Computed values

| Compound | Symmetry | Case | Theory | Remark | Isotropic ⁹⁹Tc hyperfine coupling a [MHz] | ⁹⁹Tc dipolar hyperfine constant b (A∥ = a + 2b) [MHz] |
|---|---|---|---|---|---|---|
| rutile titanium dioxide | P42/mnm, no. 136 | Tc substituting for Ti (Tc_Ti), charge +1, spin 1, about C2 symmetry, nucleus: Tc with 6 O at 1.85 to 2.04 Å, part of the defect and with the most spin | DD-PBE0 on HSE06 geometries | transition-metal guests' couplings missed their lab check; the orbital term is left out, and may be large | -304 | 63.1 |